First-principles data

[r2SCAN with HSE06 band edges] 3C-silicon carbide, ruthenium incorporated on the silicon sublattice (RuSi): highest stable charge = 2 e, lowest stable charge = 0.00 e